PBE+U run on Gd3Ag2Cd6 intermetallic (Im-3m) finished: a = 10.22 Å